According to GGA-PBE, scandium tantalate (I4<sub>1</sub>/a, tetragonal) has a heat of formation of -3.1 eV per atom.